{"compound": "La-Pt-In compound LaPtIn₃", "space_group": "I4mm", "method": "BEEF-vdW", "formation enthalpy [eV atom⁻¹]": -0.55}
{"compound": "AgAlSnTe₄ (silver aluminum tin telluride)", "space_group": "I4̄", "method": "r2SCAN", "remark": "without LO-TO splitting", "highest-frequency Γ mode without LO–TO splitting [1/cm]": 311}